Simulation summary

According to r²SCAN, interstitial Cr in YAG (Y3Al5O12) [Ia-3d] has a QTAIM charge of the Cr atom with the defect in the +5 charge state of 2.09 e, a QTAIM charge of the Cr atom with the defect in the +4 charge state of 1.99 e, a QTAIM charge of the Cr atom with the defect in the +3 charge state of 1.74 e, a QTAIM charge of the Cr atom with the defect in the +2 charge state of 1.36 e and a QTAIM charge of the Cr atom with the defect in the +1 charge state of 0.84 e.